Relaxed structures from a DFT study of Al(C2H5)3 adsorbed on Al/Ir-terminated IrAl(110) precovered with 15.6 Ir per nm²

They can include metastable forms and reference structures, such as a clean host or a free molecule. Learned potentials proposed many of the starting structures, and made any amorphous part.

A slab (Al33C6H15Ir48), relaxed in rev-vdW-DF2 with the first 32 atoms held:
102
Lattice="10.4141 0 0 -3.4714 9.8185 0 0 0 27.5" pbc="T T F"
Ir 0.868 1.227 6
Al 3.471 1.227 6
Ir 6.075 1.227 6
Al 8.678 1.227 6
Al 0 3.682 6
Ir 2.603 3.682 6
Al 5.207 3.682 6
Ir 7.81 3.682 6
Ir -0.868 6.136 6
Al 1.736 6.136 6
Ir 4.339 6.136 6
Al 6.943 6.136 6
Al -1.736 8.591 6
Ir 0.868 8.591 6
Al 3.471 8.591 6
Ir 6.075 8.591 6
Al 0 0 8.126
Ir 2.603 0 8.126
Al 5.207 0 8.126
Ir 7.81 0 8.126
Ir -0.868 2.455 8.126
Al 1.736 2.455 8.126
Ir 4.339 2.455 8.126
Al 6.943 2.455 8.126
Al -1.736 4.909 8.126
Ir 0.868 4.909 8.126
Al 3.471 4.909 8.126
Ir 6.075 4.909 8.126
Ir -2.603 7.364 8.126
Al 0 7.364 8.126
Ir 2.603 7.364 8.126
Al 5.207 7.364 8.126
Ir 0.851 1.234 10.21
Ir 6.079 1.236 10.222
Ir -0.852 6.124 10.244
Al 1.753 6.14 10.247
Al 6.951 6.107 10.242
Al -1.753 8.563 10.199
Ir 0.847 8.591 10.231
Al 3.46 8.594 10.215
Ir 6.052 8.581 10.221
Al 3.482 1.243 10.257
Al 8.681 1.239 10.276
Al 0.021 3.661 10.278
Ir 2.63 3.686 10.267
Al 5.249 3.684 10.266
Ir 7.848 3.668 10.267
Ir 4.344 6.137 10.255
Ir 2.433 0.018 12.235
Ir 7.682 0.035 12.307
Ir 4.469 2.444 12.349
Ir 0.901 4.921 12.305
Ir 2.591 7.423 12.307
Ir 7.775 7.351 12.28
Ir -0.779 2.408 12.43
Al 3.597 4.918 12.441
Ir 6.185 4.886 12.353
Al -0.006 7.373 12.44
Al 5.181 7.382 12.433
Al 1.596 9.794 12.386
Al 6.794 9.763 12.354
Al 1.869 2.478 12.475
Al -1.639 4.886 12.463
Al 7.087 2.527 12.591
Ir 1.003 0.902 14.34
Ir 6.174 1.09 14.415
Ir 6.535 8.312 14.428
Ir 3.592 0.821 14.489
Ir 2.534 5.854 14.495
Ir 7.757 5.884 14.539
Ir 5.08 6.021 14.542
Ir -1.229 8.325 14.472
Ir 1.357 8.352 14.481
Ir 3.812 3.531 14.607
Ir 1.214 3.616 14.583
Ir -0.082 5.9 14.561
Ir 3.951 8.409 14.551
Ir 8.826 0.806 14.766
Ir 8.971 3.611 14.758
Ir 6.339 3.777 15.099
H 0.841 1.105 16.21
C -0.287 0.891 16.464
Al 7.524 2.036 16.452
H 7.131 8.615 16.883
H -0.444 1.823 17.034
H 3.675 3.941 17.016
H 5.688 5.423 17.033
C 5.825 4.327 17.092
C 6.679 9.491 17.382
C 4.561 3.68 17.635
H 4.616 2.583 17.673
H 5.664 9.204 17.689
H 6.677 4.166 17.77
H -3.138 9.696 18.289
C 7.495 1.749 18.415
H 7.646 0.671 18.591
H 6.463 1.954 18.745
H 4.348 4.054 18.654
H 9.528 2.307 19.053
H 8.38 3.65 19.096
C 8.48 2.566 19.267
H 8.323 2.393 20.344

A slab (Al33C6H15Ir48), relaxed in rev-vdW-DF2 with the first 32 atoms held:
102
Lattice="10.4141 0 0 -3.4714 9.8185 0 0 0 27.5" pbc="T T F"
Ir 0.868 1.227 6
Al 3.471 1.227 6
Ir 6.075 1.227 6
Al 8.678 1.227 6
Al 0 3.682 6
Ir 2.603 3.682 6
Al 5.207 3.682 6
Ir 7.81 3.682 6
Ir -0.868 6.136 6
Al 1.736 6.136 6
Ir 4.339 6.136 6
Al 6.943 6.136 6
Al -1.736 8.591 6
Ir 0.868 8.591 6
Al 3.471 8.591 6
Ir 6.075 8.591 6
Al 0 0 8.126
Ir 2.603 0 8.126
Al 5.207 0 8.126
Ir 7.81 0 8.126
Ir -0.868 2.455 8.126
Al 1.736 2.455 8.126
Ir 4.339 2.455 8.126
Al 6.943 2.455 8.126
Al -1.736 4.909 8.126
Ir 0.868 4.909 8.126
Al 3.471 4.909 8.126
Ir 6.075 4.909 8.126
Ir -2.603 7.364 8.126
Al 0 7.364 8.126
Ir 2.603 7.364 8.126
Al 5.207 7.364 8.126
Ir 6.071 1.236 10.202
Ir -0.861 6.132 10.242
Al 1.745 6.12 10.224
Ir 4.353 6.128 10.244
Al 6.958 6.146 10.245
Ir 0.841 8.583 10.202
Al 3.458 8.571 10.198
Ir 6.058 8.597 10.223
Ir 0.879 1.224 10.251
Al 3.466 1.227 10.291
Al 8.688 1.251 10.258
Al 0.018 3.672 10.261
Ir 2.623 3.676 10.268
Al 5.221 3.673 10.281
Ir 7.821 3.692 10.269
Al -1.736 8.597 10.257
Ir 7.677 0.015 12.248
Ir 0.897 4.922 12.302
Ir 6.099 4.96 12.323
Ir 2.538 7.376 12.262
Ir 7.786 7.385 12.318
Al 1.634 9.801 12.272
Ir -0.776 2.43 12.356
Ir 4.418 2.429 12.376
Al -0.074 7.352 12.438
Al 5.151 7.389 12.443
Ir -0.905 9.803 12.409
Al 6.85 9.765 12.358
Al 1.874 2.483 12.514
Al 7.056 2.499 12.492
Al -1.668 4.903 12.46
Al 3.53 4.928 12.47
Ir 6.054 1 14.295
Ir 1.129 8.479 14.34
Ir 0.837 1.089 14.357
Ir 6.418 8.396 14.447
Ir 8.656 0.877 14.527
Ir -0.134 5.928 14.544
Ir 7.707 5.893 14.528
Ir 3.797 8.406 14.505
Ir 1.196 3.696 14.646
Ir 3.752 3.655 14.648
Ir 6.37 3.655 14.613
Ir 2.497 5.991 14.559
Ir 5.075 5.982 14.561
Ir 8.963 3.562 14.652
Ir -1.424 8.3 14.942
Ir 3.479 0.987 14.979
Al 1.619 0.292 16.563
H 6.141 0.939 16.911
H -0.191 7.008 16.906
C 3.985 1.268 17.03
C -1.034 7.726 16.973
H 4.083 2.361 17.144
H 7.911 6.14 17.223
H 1.753 9.294 17.307
C 5.264 0.564 17.471
H -0.592 8.537 17.595
H 0.059 2.731 17.651
C -2.201 7.079 17.715
H 3.209 1.003 17.79
H 7.319 7.72 17.755
H 10.105 0.277 18.171
C 0.7 0.721 18.25
H 5.453 0.746 18.545
C 0.59 2.237 18.481
H 1.579 2.716 18.561
H -1.903 6.841 18.752
H 1.191 0.227 19.107
H 0.041 2.467 19.408

A slab (Al33C6H15Ir48), relaxed in rev-vdW-DF2 with the first 32 atoms held:
102
Lattice="10.4141 0 0 -3.4714 9.8185 0 0 0 27.5" pbc="T T F"
Ir 0.868 1.227 6
Al 3.471 1.227 6
Ir 6.075 1.227 6
Al 8.678 1.227 6
Al 0 3.682 6
Ir 2.603 3.682 6
Al 5.207 3.682 6
Ir 7.81 3.682 6
Ir -0.868 6.136 6
Al 1.736 6.136 6
Ir 4.339 6.136 6
Al 6.943 6.136 6
Al -1.736 8.591 6
Ir 0.868 8.591 6
Al 3.471 8.591 6
Ir 6.075 8.591 6
Al 0 0 8.126
Ir 2.603 0 8.126
Al 5.207 0 8.126
Ir 7.81 0 8.126
Ir -0.868 2.455 8.126
Al 1.736 2.455 8.126
Ir 4.339 2.455 8.126
Al 6.943 2.455 8.126
Al -1.736 4.909 8.126
Ir 0.868 4.909 8.126
Al 3.471 4.909 8.126
Ir 6.075 4.909 8.126
Ir -2.603 7.364 8.126
Al 0 7.364 8.126
Ir 2.603 7.364 8.126
Al 5.207 7.364 8.126
Ir 0.86 1.229 10.205
Al 3.478 1.244 10.249
Ir 6.079 1.238 10.216
Ir -0.852 6.131 10.243
Al -1.755 8.57 10.208
Ir 0.847 8.587 10.225
Al 3.466 8.601 10.22
Ir 6.055 8.579 10.223
Al 8.675 1.227 10.261
Al 0.018 3.666 10.271
Ir 2.622 3.687 10.273
Al 5.24 3.687 10.268
Ir 7.834 3.668 10.255
Al 1.746 6.136 10.267
Ir 4.343 6.143 10.26
Al 6.945 6.112 10.251
Ir 2.459 0.025 12.245
Ir 7.714 0.017 12.311
Ir 4.46 2.428 12.345
Ir 0.881 4.902 12.338
Ir 2.592 7.441 12.302
Ir 7.78 7.361 12.293
Ir -0.804 2.39 12.353
Al -1.676 4.903 12.392
Al 3.56 4.93 12.424
Ir 6.167 4.869 12.365
Al 1.614 9.808 12.355
Al 6.807 9.765 12.362
Al 1.853 2.5 12.5
Al -0.007 7.383 12.453
Al 5.203 7.36 12.468
Al 7.08 2.518 12.622
Ir 0.917 1.018 14.322
Ir 6.162 0.999 14.368
Ir 3.545 0.888 14.502
Ir 7.882 5.896 14.546
Ir 2.672 5.953 14.537
Ir -1.245 8.398 14.501
Ir 1.343 8.423 14.469
Ir 3.964 8.351 14.521
Ir 6.558 8.37 14.471
Ir 3.911 3.632 14.57
Ir -1.193 3.669 14.621
Ir 0.032 6.008 14.598
Ir 5.224 5.978 14.617
Ir 1.367 3.705 14.664
Ir 8.746 0.84 14.925
Ir 6.522 3.688 14.971
Al 8.213 2.654 16.589
H 4.98 2.63 16.863
H 4.579 9.108 16.94
C 8.647 0.218 16.979
C 5.933 3.166 17.001
H 7.05 8.942 17.119
H 5.04 5.109 17.364
H 0.253 0.821 17.599
H 6.488 2.405 17.619
C 6.528 9.767 17.633
H 8.033 0.84 17.679
C 5.747 4.421 17.852
H 6.688 4.969 18.004
H -0.293 3.077 18.167
H -1.443 4.395 18.236
C 9.043 3.293 18.273
H 6.392 9.475 18.69
H 5.334 4.159 18.842
C 8.524 2.769 19.618
H 8.638 1.678 19.708
H 7.457 3 19.767
H 9.068 3.216 20.466

A slab (Al33C6H15Ir48), relaxed in rev-vdW-DF2 with the first 32 atoms held:
102
Lattice="10.4141 0 0 -3.4714 9.8185 0 0 0 27.5" pbc="T T F"
Ir 0.868 1.227 6
Al 3.471 1.227 6
Ir 6.075 1.227 6
Al 8.678 1.227 6
Al 0 3.682 6
Ir 2.603 3.682 6
Al 5.207 3.682 6
Ir 7.81 3.682 6
Ir -0.868 6.136 6
Al 1.736 6.136 6
Ir 4.339 6.136 6
Al 6.943 6.136 6
Al -1.736 8.591 6
Ir 0.868 8.591 6
Al 3.471 8.591 6
Ir 6.075 8.591 6
Al 0 0 8.126
Ir 2.603 0 8.126
Al 5.207 0 8.126
Ir 7.81 0 8.126
Ir -0.868 2.455 8.126
Al 1.736 2.455 8.126
Ir 4.339 2.455 8.126
Al 6.943 2.455 8.126
Al -1.736 4.909 8.126
Ir 0.868 4.909 8.126
Al 3.471 4.909 8.126
Ir 6.075 4.909 8.126
Ir -2.603 7.364 8.126
Al 0 7.364 8.126
Ir 2.603 7.364 8.126
Al 5.207 7.364 8.126
Ir 0.867 1.236 10.198
Ir -0.859 6.128 10.241
Al 1.745 6.143 10.241
Ir 4.343 6.134 10.24
Al 6.942 6.116 10.234
Al -1.749 8.57 10.193
Ir 0.851 8.6 10.219
Ir 6.049 8.582 10.202
Ir 6.086 1.227 10.253
Al 8.672 1.226 10.29
Al 3.486 1.253 10.26
Al 0.011 3.672 10.274
Ir 2.615 3.692 10.267
Al 5.229 3.681 10.271
Ir 7.824 3.676 10.281
Al 3.474 8.601 10.253
Ir 2.477 0.005 12.243
Ir 0.883 4.948 12.317
Ir 6.075 4.95 12.34
Ir 2.572 7.378 12.288
Ir 7.75 7.379 12.259
Al 6.847 9.803 12.265
Ir -0.785 2.418 12.369
Ir 4.444 2.433 12.367
Al -1.687 4.92 12.447
Al -0.052 7.379 12.446
Al 1.653 9.765 12.356
Ir 4.305 9.793 12.406
Al 1.853 2.49 12.468
Al 7.079 2.485 12.541
Al 3.542 4.898 12.454
Al 5.125 7.344 12.482
Ir 0.894 1.004 14.283
Ir 6.377 8.504 14.334
Ir 6.062 1.054 14.388
Ir 1.257 8.386 14.444
Ir 3.483 0.871 14.515
Ir 2.525 5.907 14.491
Ir 7.749 5.991 14.535
Ir -1.374 8.407 14.503
Ir 1.214 3.655 14.594
Ir 9.001 3.667 14.63
Ir -0.095 5.975 14.575
Ir 3.8 3.572 14.658
Ir 6.44 3.684 14.677
Ir 5.127 5.949 14.656
Ir 8.733 1.023 14.945
Ir 3.829 8.341 14.976
H 5.019 6.295 16.508
Al 6.964 0.387 16.59
C 4.402 7.278 16.701
H 0.076 0.784 16.865
C 9.423 1.065 16.964
H 2.616 6.095 17.124
H -0.566 3.188 17.178
H 5.178 7.852 17.239
H 9.017 0.242 17.598
C 3.282 6.814 17.63
C 9.304 2.39 17.71
H 8.263 2.732 17.82
H 2.655 7.653 17.964
H 5.275 0.098 18.388
C 6.246 0.627 18.408
H 5.983 1.699 18.478
H 3.702 6.318 18.523
H -0.674 2.302 18.722
C 7.071 0.198 19.628
H 3.875 8.952 19.589
H 8.003 0.775 19.713
H 6.511 0.351 20.565

A slab (Al33C6H15Ir48), relaxed in rev-vdW-DF2 with the first 32 atoms held:
102
Lattice="10.4141 0 0 -3.4714 9.8185 0 0 0 27.5" pbc="T T F"
Ir 0.868 1.227 6
Al 3.471 1.227 6
Ir 6.075 1.227 6
Al 8.678 1.227 6
Al 0 3.682 6
Ir 2.603 3.682 6
Al 5.207 3.682 6
Ir 7.81 3.682 6
Ir -0.868 6.136 6
Al 1.736 6.136 6
Ir 4.339 6.136 6
Al 6.943 6.136 6
Al -1.736 8.591 6
Ir 0.868 8.591 6
Al 3.471 8.591 6
Ir 6.075 8.591 6
Al 0 0 8.126
Ir 2.603 0 8.126
Al 5.207 0 8.126
Ir 7.81 0 8.126
Ir -0.868 2.455 8.126
Al 1.736 2.455 8.126
Ir 4.339 2.455 8.126
Al 6.943 2.455 8.126
Al -1.736 4.909 8.126
Ir 0.868 4.909 8.126
Al 3.471 4.909 8.126
Ir 6.075 4.909 8.126
Ir -2.603 7.364 8.126
Al 0 7.364 8.126
Ir 2.603 7.364 8.126
Al 5.207 7.364 8.126
Ir 6.072 1.235 10.201
Ir -0.861 6.133 10.241
Al 1.744 6.12 10.225
Ir 4.352 6.128 10.242
Al 6.957 6.145 10.248
Ir 0.842 8.583 10.203
Al 3.458 8.57 10.195
Ir 6.059 8.598 10.221
Ir 0.881 1.223 10.252
Al 3.467 1.225 10.291
Al 8.691 1.253 10.264
Al 0.018 3.674 10.259
Ir 2.621 3.674 10.269
Al 5.22 3.672 10.277
Ir 7.823 3.691 10.27
Al -1.735 8.597 10.258
Ir 7.676 0.002 12.246
Ir 0.889 4.923 12.301
Ir 6.092 4.948 12.319
Ir 2.542 7.374 12.262
Ir 7.784 7.378 12.311
Al 1.636 9.797 12.278
Ir -0.759 2.442 12.366
Ir 4.42 2.42 12.374
Al -0.074 7.348 12.444
Al 5.155 7.38 12.445
Ir -0.901 9.79 12.415
Al 6.852 9.766 12.352
Al 1.877 2.472 12.521
Al 7.064 2.496 12.48
Al -1.674 4.911 12.469
Al 3.523 4.921 12.461
Ir 6.09 1.013 14.282
Ir 1.139 8.463 14.344
Ir 0.847 1.066 14.369
Ir 6.446 8.39 14.447
Ir 8.68 0.882 14.512
Ir 7.732 5.931 14.54
Ir 3.821 8.419 14.506
Ir 1.219 3.7 14.637
Ir 3.787 3.673 14.641
Ir 6.41 3.67 14.608
Ir -0.096 5.946 14.563
Ir 2.526 5.995 14.555
Ir 5.105 5.981 14.574
Ir 8.987 3.583 14.65
Ir 3.53 1.014 14.935
Ir -1.407 8.392 15.009
Al 1.766 0.512 16.595
H 5.241 0.59 16.864
H -0.052 6.062 16.915
C 4.215 0.99 16.967
C -1.366 7.806 17.064
H 4.926 3.029 17.22
H -2.282 7.207 17.191
H 0.8 7.567 17.336
H -0.56 2.456 17.505
C -0.138 7.012 17.487
H 3.733 0.218 17.613
C 4.244 2.32 17.715
H 3.258 2.806 17.771
H -1.481 8.616 17.825
H 0.959 3.263 17.907
C 0.27 2.465 18.23
C 0.963 1.096 18.3
H 0.23 0.321 18.589
H -0.209 6.725 18.553
H 4.601 2.166 18.75
H 1.738 1.093 19.086
H -0.142 2.761 19.208

A slab (Al32Ir48), relaxed in rev-vdW-DF2 with the first 32 atoms held:
80
Lattice="10.4141 0 0 -3.4714 9.8185 0 0 0 27.5" pbc="T T F"
Ir 0.868 1.227 6
Al 3.471 1.227 6
Ir 6.075 1.227 6
Al 8.678 1.227 6
Al 0 3.682 6
Ir 2.603 3.682 6
Al 5.207 3.682 6
Ir 7.81 3.682 6
Ir -0.868 6.136 6
Al 1.736 6.136 6
Ir 4.339 6.136 6
Al 6.943 6.136 6
Al -1.736 8.591 6
Ir 0.868 8.591 6
Al 3.471 8.591 6
Ir 6.075 8.591 6
Al 0 0 8.126
Ir 2.603 0 8.126
Al 5.207 0 8.126
Ir 7.81 0 8.126
Ir -0.868 2.455 8.126
Al 1.736 2.455 8.126
Ir 4.339 2.455 8.126
Al 6.943 2.455 8.126
Al -1.736 4.909 8.126
Ir 0.868 4.909 8.126
Al 3.471 4.909 8.126
Ir 6.075 4.909 8.126
Ir -2.603 7.364 8.126
Al 0 7.364 8.126
Ir 2.603 7.364 8.126
Al 5.207 7.364 8.126
Ir 0.859 1.236 10.218
Ir 6.066 1.236 10.218
Al 1.752 6.135 10.237
Al 6.959 6.135 10.237
Al -1.77 8.566 10.194
Ir 0.831 8.589 10.229
Al 3.437 8.566 10.194
Ir 6.038 8.589 10.229
Al 3.478 1.245 10.292
Al 8.685 1.245 10.291
Al 0.035 3.68 10.255
Ir 2.638 3.681 10.272
Al 5.242 3.68 10.255
Ir 7.845 3.681 10.272
Ir -0.855 6.133 10.253
Ir 4.352 6.133 10.253
Ir 0.923 4.93 12.311
Ir 6.131 4.93 12.311
Ir 2.558 7.374 12.312
Ir 7.765 7.374 12.312
Ir -1.064 9.778 12.258
Ir 4.143 9.779 12.258
Ir -0.71 2.482 12.398
Ir 4.498 2.483 12.398
Al 1.544 9.772 12.374
Al 6.751 9.772 12.373
Al 1.91 2.465 12.479
Al 7.117 2.465 12.479
Al -1.639 4.905 12.468
Al 3.568 4.905 12.468
Al -0.023 7.359 12.473
Al 5.184 7.359 12.472
Ir 0.958 0.957 14.318
Ir 6.166 0.956 14.318
Ir 3.567 0.854 14.475
Ir 8.774 0.852 14.476
Ir 2.576 5.873 14.541
Ir 7.783 5.872 14.541
Ir 1.332 8.343 14.508
Ir 6.539 8.342 14.507
Ir -1.251 8.382 14.509
Ir 3.956 8.381 14.509
Ir 1.231 3.615 14.598
Ir 6.438 3.615 14.598
Ir -0.059 5.921 14.585
Ir 5.149 5.921 14.584
Ir 3.814 3.559 14.693
Ir 9.02 3.559 14.692
